formula & space group & functional & result \\
\hline
Ce$_{2}$Th$_{3}$O$_{9}$ & I$\bar{4}$m2 & r2SCAN+U & VB1–VB2 splitting in the spin channel of the VBM 0.12 eV; E$_{VBM}$ − E$_{VBM}$(opposite spin) 2.74 eV \\
Rb$_{2}$VCl$_{4}$F & P4/mmm & r2SCAN+U+rVV10 & VB1–VB2 splitting in the spin channel of the VBM 0.00 eV \\
Na$_{3}$Np$_{2}$NbN$_{6}$ & P$\bar{1}$ & r²SCAN & VB1–VB2 splitting in the spin channel of the VBM 0.00 eV \\
PuZnPO & R$\bar{3}$m & r²SCAN & VB1–VB2 splitting in the spin channel of the VBM 0.00 eV \\
NaAg$_{2}$CuCl$_{6}$ & P1 & r²SCAN & VB1–VB2 splitting in the spin channel of the VBM 0.12 eV \\
InSnMoO$_{6}$ & P4$_{2}$nm & r2SCAN+U & VB1–VB2 splitting in the spin channel of the VBM 0.61 eV \\
Bi$_{2}$MgMnO$_{6}$ & R3 & r2SCAN+U & VB1–VB2 splitting in the spin channel of the VBM 0.04 eV \\
Sc$_{2}$Cr$_{2}$O$_{7}$ & C2/m & r2SCAN+U & VB1–VB2 splitting in the spin channel of the VBM 0.00 eV \\
TlCeP$_{2}$S$_{7}$ & P2$_{1}$/c & r2SCAN+rVV10 & VB1–VB2 splitting in the spin channel of the VBM 0.00 eV; E$_{VBM}$ − E$_{VBM}$(opposite spin) 1.30 eV \\
Ba$_{2}$GdAg$_{5}$Se$_{6}$ & C2/m & r2SCAN+rVV10 & VB1–VB2 splitting in the spin channel of the VBM 0.23 eV \\
SrCoNbO$_{5}$ & C2/c & r2SCAN+U & VB1–VB2 splitting in the spin channel of the VBM 0.00 eV \\
Rb$_{2}$Fe(SO$_{4}$)$_{2}$·6H$_{2}$O Tutton salt & - & r2SCAN+U & VB1–VB2 splitting in the spin channel of the VBM 0.00 eV; E$_{VBM}$ − E$_{VBM}$(opposite spin) 1.41 eV \\